Compound  Space group  System  Theory  Remark  Result
YAG (yttrium aluminium garnet)  -  Ba substitutional on Al, Wyckoff position 24d, coordinated by 4 O at an average distance of 1.77 Å  r²SCAN  this charge state isn't settled  barium Bader net charge at a total defect charge of +3 1.53 e; barium Bader net charge at a total defect charge of +1 1.48 e; barium Bader net charge at a total defect charge of -1 1.44 e
cubic ordered In0.25Al0.75As  P-43m, no. 215  Ba substitutional on Al, chemically ordered alloy  r²SCAN  this charge state isn't settled  barium Bader net charge at a total defect charge of +1 1.31 e